{"formula": "HfGaAl intermetallic", "sg": "P4/nmm", "xc": "DFT-PBEsol", "calculated band gap [eV]": 0.00}
{"formula": "TiTa2W8", "sg": "C2/m", "case": "(001) surface, 13.7 Å film", "xc": "DFT-HSE06", "calculated band gap [eV]": 0.00}
{"formula": "lanthanum ruthenium silicide (LaRuSi2)", "sg": "P2_1/m", "case": "(010) face, 10.2 Å slab", "xc": "HISS+SOC", "calculated band gap [eV]": 0.00}
{"formula": "Ni8Al", "sg": "I4/mmm", "case": "(001) surface, 7.0 Å film", "xc": "DFT-HSE06", "calculated band gap [eV]": 0.00}
{"formula": "Y3Pt intermetallic", "sg": "Pnma", "case": "(001) face, 12.9 Å slab", "xc": "HISS", "calculated band gap [eV]": 0.00}
{"formula": "(100) orthorhombic sodium tetrafluoroborate surface", "case": "6.8 Å slab", "xc": "DFT-PBEsol", "calculated band gap [eV]": 7.86}
{"formula": "(11-20) Ta2V2CN3 surface", "sg": "P3m1", "case": "4.7 Å slab", "xc": "DFT-PBEsol", "calculated band gap [eV]": 0.00}
{"formula": "B4PAsBiSb", "sg": "Pm", "xc": "DFT-HSE06", "calculated band gap [eV]": 0.85}